Relaxed structures from a DFT study of these cases:
- bulk polar (Pca21) Hf0.5Zr0.5O2; ordered alloy, stress-free
- bulk rutile IrO2; stress-free
- a shorted capacitor of polar (Pca21) Hf0.5Zr0.5O2 (001) between O-ended IrO2(100) electrodes; 8 cation planes thick, ordered alloy, rutile IrO2 strained to fit the film, abrupt single-domain model

They can include metastable forms, forms that only their symmetry keeps from distorting, and reference structures, such as a clean host or a free molecule. Many lattices were held, and may come from another functional. Learned potentials proposed many of the starting structures, and made any amorphous part.

A periodic stack of film and electrode (3 F, 24 Hf, 30 Ir, 153 O and 24 Zr atoms), relaxed in r2SCAN+rVV10 with its third lattice vector free:
234
Lattice="5.2453 0 0 0.0046 15.1053 0 -0.0505 -3.6985 32.5365" pbc="T T T"
O 3.516 11.153 0.724
O 0.869 1.481 0.815
O 0.861 11.565 0.827
O 4.019 6.225 0.869
O 1.424 6.317 0.937
O 1.463 8.92 0.881
O 4.122 3.679 0.962
O 3.987 13.743 1.095
O 3.586 1.16 1.216
O 4.139 8.735 1.194
O 1.347 14.071 1.22
O 1.476 3.807 1.345
Zr 2.842 5.12 2.269
Hf 0.225 7.448 2.257
Zr 2.662 10.089 2.335
Hf 5.208 2.504 2.449
Hf 0.044 12.678 2.419
Zr 2.656 -0.09 2.563
O 1.649 1.463 3.34
O 4.377 11.088 3.259
O 1.741 11.618 3.289
O 4.461 6.104 3.358
O 1.813 6.484 3.355
O 4.304 1.056 3.563
O 3.565 3.683 3.603
O 0.932 8.892 3.562
O 3.512 8.797 3.73
O 3.689 13.665 3.741
O 0.87 3.756 3.822
O 1.014 13.967 3.78
Zr 2.337 2.572 4.941
Hf 4.94 9.94 4.9
Hf 4.968 4.931 5.002
Zr 2.358 7.616 4.975
Zr 2.327 12.617 5.023
Hf 4.959 -0.106 5.086
O 3.25 5.964 5.81
O 0.633 6.542 5.837
O 3.251 10.988 5.796
O 0.601 11.571 5.824
O 3.232 0.923 5.898
O 0.655 1.469 5.927
O 3.948 3.56 6.24
O 3.946 8.61 6.246
O 1.29 8.966 6.208
O 1.311 3.894 6.292
O 3.926 13.633 6.322
O 1.302 13.949 6.332
Hf 0.027 2.569 7.537
Zr 2.647 4.942 7.504
Hf 0.031 7.603 7.496
Zr 2.642 9.972 7.497
Hf 0.034 12.624 7.538
Zr 2.631 -0.084 7.565
O 4.398 5.973 8.336
O 1.772 6.607 8.299
O 4.361 0.958 8.433
O 1.728 1.536 8.404
O 4.374 11.012 8.355
O 1.75 11.613 8.37
O 3.681 3.59 8.807
O 1.049 3.92 8.826
O 3.691 8.632 8.791
O 1.049 8.965 8.783
O 3.679 13.665 8.876
O 1.026 13.974 8.881
Hf 4.941 4.917 10.043
Zr 2.341 7.596 10.027
Hf 4.963 9.968 10.039
Hf 4.936 -0.111 10.111
Zr 2.339 2.56 10.077
Zr 2.321 12.655 10.097
O 3.198 5.921 10.82
O 0.569 6.583 10.813
O 0.601 1.518 10.917
O 3.237 10.988 10.853
O 3.23 0.914 10.966
O 0.605 11.576 10.973
O 3.93 8.628 11.322
O 1.288 8.946 11.326
O 1.295 -1.117 11.447
O 3.926 3.568 11.359
O 1.279 3.908 11.355
O 3.937 13.64 11.446
Hf 0.018 7.588 12.534
Zr 2.618 9.999 12.544
Hf 0.024 2.561 12.597
Zr 2.647 4.925 12.577
Zr 2.685 -0.104 12.693
Hf 0.067 12.669 12.673
O 4.415 5.925 13.317
O 1.784 6.638 13.264
O 1.755 1.567 13.443
O 4.438 0.923 13.51
O 4.354 11.027 13.476
O 1.793 11.654 13.456
O 3.658 8.621 13.83
O 3.692 3.564 13.898
O 1.039 3.927 13.884
O 1.031 8.967 13.869
O 3.756 -1.478 14.03
O 1.099 -1.076 14.02
Zr 2.319 2.607 15.136
Hf 4.905 4.93 15.109
Zr 2.287 7.55 15.065
Hf 4.902 9.873 15.053
Zr 2.292 12.687 15.231
Hf 4.906 -0.1 15.284
O 3.092 5.837 15.718
O 0.471 6.689 15.73
O 3.189 0.896 15.855
O 0.705 11.449 15.882
O 0.755 1.372 16.319
O 3.8 8.602 16.345
O 3.448 11.156 16.315
O 1.177 3.945 16.392
O 3.89 3.52 16.46
O 1.228 8.99 16.475
O 3.707 -1.371 16.612
O 1.065 -1.28 16.565
Hf 4.944 12.336 17.387
Zr 2.667 4.831 17.644
Hf 0.057 7.665 17.593
Zr 2.334 0.15 17.695
Hf 0.072 2.716 17.829
Zr 2.65 9.742 17.807
F 4.442 5.872 17.965
O 1.648 6.534 18.18
O 3.711 1.387 18.408
F 1.528 11.483 18.46
O 3.804 8.463 18.774
F 5.108 -1.414 18.883
O 1.547 3.725 18.858
O 4.157 11.113 18.884
O 0.912 1.158 19.052
O 1.143 8.818 19.136
O 2.561 -1.236 19.206
O 4.183 3.771 19.248
Ir 1.372 6.954 20.148
Ir 4.465 1.966 20.237
Ir 4.683 9.518 20.235
Ir 2.792 12.084 20.185
Ir 1.017 -0.517 20.288
Ir 2.647 4.557 20.363
O 3.002 10.264 21.03
O 4.651 0.219 21.128
O 2.85 2.668 21.072
O 4.822 7.78 21.114
O 1.252 -2.257 21.165
O 1.104 5.297 21.155
O 3.843 -2.307 21.676
O 2.041 0.232 21.733
O 0.409 10.358 21.705
O 0.226 2.73 21.772
O 3.774 5.3 21.771
O 2.087 7.777 21.806
Ir 3.639 -0.531 22.604
Ir 1.874 1.989 22.617
Ir 0.117 4.521 22.643
Ir 3.753 7.094 22.599
Ir 1.999 9.597 22.589
Ir 0.206 12.083 22.612
O 0.013 -1.253 23.486
O 3.482 1.235 23.488
O 1.75 3.769 23.48
O 0.06 6.312 23.502
O 3.611 8.868 23.471
O 1.837 11.366 23.482
O 2.642 -1.251 24.124
O 0.871 1.249 24.13
O 4.379 3.752 24.118
O 2.698 6.328 24.099
O 0.978 8.872 24.105
O 4.44 11.372 24.117
Ir 1.024 -0.523 25.005
Ir 4.5 1.98 24.987
Ir 2.779 4.532 24.964
Ir 1.098 7.086 24.968
Ir 4.613 9.607 24.986
Ir 2.828 12.098 25.01
O 2.89 2.745 25.847
O 1.182 5.297 25.824
O 4.75 7.839 25.846
O 1.192 -2.292 25.887
O 4.649 0.209 25.882
O 3.008 10.336 25.881
O 3.814 5.315 26.426
O 2.127 7.854 26.446
O 3.829 -2.297 26.544
O 2.041 0.208 26.515
O 0.279 2.747 26.464
O 0.381 10.335 26.505
Ir 0.15 4.538 27.306
Ir 3.712 7.089 27.316
Ir 0.205 -3.03 27.426
Ir 3.648 -0.526 27.411
Ir 1.879 1.993 27.354
Ir 1.988 9.598 27.376
O 3.477 1.265 28.243
O 1.739 3.783 28.175
O 0.035 6.299 28.182
O 0.021 -1.263 28.286
O 3.575 8.841 28.281
O 1.826 11.329 28.32
O 2.665 6.304 28.72
O 0.846 1.268 28.841
O 4.369 3.806 28.783
O 0.928 8.793 28.771
O 2.634 -1.263 28.902
O 4.482 11.312 28.939
Ir 2.776 4.569 29.634
Ir 1.119 7.049 29.634
Ir 4.534 2.081 29.708
Ir 2.893 -3.005 29.809
Ir 1.035 -0.473 29.768
Ir 4.69 9.543 29.803
O 2.894 2.822 30.61
O 1.17 5.331 30.583
O 4.65 0.331 30.675
O 4.823 7.714 30.657
O 1.344 -2.209 30.809
O 2.227 7.788 30.944
O 3.279 10.439 30.985
O 0.239 2.79 31.195
O 3.759 5.248 31.221
O 3.917 -2.22 31.294
O 0.619 10.112 31.296
O 1.85 0.348 31.39
Zr 2.763 3.915 32.44
Hf 5.021 6.382 32.381
Zr 2.308 9.07 32.415
Hf 4.932 -3.628 32.456
Zr 2.47 -1.266 32.532
Hf 0.213 1.176 32.471

A periodic stack of film and electrode (3 F, 24 Hf, 30 Ir, 153 O and 24 Zr atoms), relaxed in r2SCAN+rVV10 with its third lattice vector free:
234
Lattice="5.2453 0 0 0.0046 15.1053 0 1.7858 1.1971 32.4755" pbc="T T T"
Zr 2.489 12.401 0.003
Hf 0.05 14.98 0.075
O 3.477 6.061 0.707
O 3.729 1.032 0.752
O 0.841 6.535 0.771
O 0.811 11.515 0.855
O 1.178 1.33 1.01
O 1.415 3.905 1.025
O 4.026 8.665 1.11
O 3.492 11.115 1.12
O 4.069 13.655 1.062
O 4.096 3.605 1.166
O 1.403 9.002 1.247
O 1.427 13.881 1.203
Hf 0.185 2.57 2.429
Zr 2.748 5.018 2.363
Hf 5.352 7.621 2.403
Zr 2.721 15.135 2.355
Hf 5.277 12.595 2.485
Zr 2.705 9.954 2.595
O 4.476 5.998 3.245
O 1.844 6.612 3.248
O 4.477 0.991 3.268
O 1.747 11.581 3.34
O 1.849 1.525 3.38
O 4.4 11.073 3.481
O 3.752 3.633 3.694
O 1.128 3.937 3.666
O 3.673 13.727 3.657
O 1.036 13.955 3.724
O 3.772 8.607 3.757
O 1.089 8.939 3.783
Zr 2.443 2.611 5.013
Hf 5.029 4.936 4.956
Zr 2.392 7.593 5.022
Zr 2.411 12.651 4.979
Hf 5.033 15.026 4.976
Hf 5.032 9.963 5.077
O 3.317 0.937 5.802
O 0.678 1.543 5.818
O 3.297 5.933 5.755
O 0.662 6.576 5.814
O 3.295 10.991 5.858
O 0.694 11.588 5.882
O 4.018 3.593 6.257
O 1.36 3.946 6.252
O 3.99 8.603 6.321
O 1.364 8.953 6.325
O 4.023 13.655 6.256
O 1.376 13.997 6.267
Hf 5.349 2.585 7.521
Zr 2.721 4.959 7.525
Hf 5.353 12.661 7.543
Zr 2.727 15.018 7.519
Hf 5.362 7.63 7.557
Zr 2.722 9.992 7.572
O 1.841 1.579 8.306
O 4.477 5.977 8.31
O 1.845 6.627 8.338
O 4.456 0.953 8.357
O 4.457 11.03 8.399
O 1.829 11.646 8.362
O 3.77 3.602 8.777
O 1.138 3.946 8.796
O 3.767 13.67 8.827
O 1.133 14.018 8.817
O 3.783 8.636 8.866
O 1.128 8.984 8.873
Zr 2.423 2.573 10.05
Hf 5.045 4.956 10.039
Zr 2.399 7.657 10.105
Hf 5.017 9.98 10.122
Zr 2.416 12.633 10.089
Hf 5.022 14.993 10.063
O 0.655 1.536 10.846
O 3.307 5.963 10.792
O 3.316 0.933 10.909
O 0.693 6.577 10.937
O 3.302 10.99 10.933
O 0.664 11.633 10.89
O 4.008 3.601 11.265
O 1.348 3.917 11.326
O 1.361 13.998 11.348
O 4.005 8.619 11.428
O 1.37 9 11.426
O 4.005 13.664 11.396
Zr 2.686 5.005 12.513
Hf 5.302 2.572 12.552
Hf 5.355 12.634 12.63
Zr 2.695 14.977 12.61
Hf 5.412 7.689 12.673
Zr 2.78 9.978 12.725
O 1.773 1.558 13.293
O 4.444 6.033 13.398
O 1.852 6.615 13.447
O 1.861 11.681 13.411
O 4.528 10.996 13.491
O 4.316 1.072 13.631
O 3.744 3.65 13.707
O 1.131 3.894 13.859
O 1.094 14.042 13.882
O 3.866 8.589 13.998
O 1.216 9.017 13.992
O 3.758 13.666 13.953
Zr 2.482 2.534 14.995
Hf 5.03 4.954 15.009
Zr 2.378 12.617 15.212
Hf 4.928 14.933 15.218
Zr 2.439 7.627 15.276
Hf 5.008 9.901 15.321
O 1.052 1.266 15.936
O 3.312 10.97 15.866
O 0.951 6.291 15.972
O 3.901 3.685 16.132
O 3.61 6.143 16.236
O 3.656 1.21 16.318
O 6.091 11.375 16.298
O 1.08 13.868 16.343
O 1.28 3.722 16.394
O 1.212 8.759 16.5
O 3.773 13.726 16.539
O 3.841 8.669 16.59
Hf 5.119 2.546 17.429
Zr 2.263 15.213 17.514
Hf 5.154 7.267 17.581
Zr 2.546 4.831 17.653
Zr 2.446 10.101 17.744
Hf 5.363 12.69 17.842
O 5.691 0.898 18.391
O 3.835 11.348 18.418
O 1.607 6.359 18.508
O 3.639 3.417 18.575
O 1.839 13.574 18.641
O 4.178 5.948 18.883
O 5.223 8.655 18.869
O 6.196 3.546 18.994
O 6.294 11.132 19.081
O 2.652 8.719 19.231
O 2.817 1.006 19.267
O 4.493 13.671 19.389
Ir 1.138 1.769 20.142
Ir 4.581 4.303 20.122
Ir 2.772 6.881 20.121
Ir 2.835 14.328 20.244
Ir 6.308 9.388 20.258
Ir 4.608 11.848 20.266
O 4.775 2.554 21.018
O 2.955 5.073 20.969
O 1.27 7.651 21.129
O 4.732 10.097 21.134
O 2.996 12.569 21.12
O 1.236 15.122 21.066
O 2.113 2.563 21.64
O 5.611 5.107 21.601
O 3.861 7.579 21.645
O 2.136 10.12 21.733
O 3.861 15.12 21.708
O 5.608 12.585 21.784
Ir 3.726 1.816 22.511
Ir 1.963 4.338 22.493
Ir 5.46 6.843 22.537
Ir 3.722 9.346 22.589
Ir 1.996 11.866 22.621
Ir 5.475 14.393 22.574
O 5.32 1.072 23.404
O 3.568 3.587 23.373
O 1.821 6.09 23.41
O 5.326 8.599 23.466
O 3.599 11.115 23.494
O 1.837 13.655 23.462
O 2.71 1.068 24.033
O 6.196 3.579 24.006
O 4.438 6.084 24.01
O 2.707 8.609 24.065
O 6.222 11.146 24.108
O 4.472 13.66 24.089
Ir 6.334 1.805 24.899
Ir 4.58 4.317 24.882
Ir 2.849 6.838 24.91
Ir 2.857 14.404 24.949
Ir 6.366 9.371 24.956
Ir 4.622 11.893 24.982
O 4.726 2.549 25.782
O 2.984 5.063 25.776
O 6.514 7.605 25.811
O 6.489 15.148 25.822
O 4.786 10.132 25.863
O 3.008 12.637 25.857
O 2.109 2.553 26.378
O 5.604 5.102 26.352
O 3.89 7.623 26.386
O 2.165 10.126 26.443
O 3.882 15.137 26.437
O 5.653 12.621 26.479
Ir 1.932 4.317 27.247
Ir 3.692 1.805 27.287
Ir 5.471 6.865 27.271
Ir 3.76 9.372 27.329
Ir 5.474 14.386 27.34
Ir 2.012 11.866 27.375
O 3.507 3.573 28.149
O 5.262 1.046 28.205
O 1.768 6.05 28.168
O 5.339 8.616 28.254
O 3.607 11.098 28.285
O 1.813 13.624 28.264
O 2.635 1.063 28.746
O 6.104 3.582 28.68
O 4.417 6.08 28.666
O 2.681 8.551 28.687
O 4.422 13.615 28.793
O 6.272 11.097 28.874
Ir 2.851 6.802 29.55
Ir 6.291 1.861 29.611
Ir 4.562 4.368 29.604
Ir 4.693 11.896 29.746
Ir 2.842 14.434 29.681
Ir 6.494 9.339 29.761
O 4.699 2.636 30.596
O 2.993 5.157 30.736
O 6.632 7.526 30.66
O 6.575 15.31 30.743
O 3.164 12.724 30.811
F 4.096 7.629 30.869
O 5.121 10.267 31.001
F 2.103 2.663 31.164
O 5.564 5.04 31.184
O 2.483 9.912 31.25
O 5.74 12.753 31.204
F 3.829 15.369 31.273
Hf 6.867 6.169 32.287
Hf 6.76 11.327 32.304
Zr 4.444 3.78 32.369
Zr 4.174 8.947 32.428
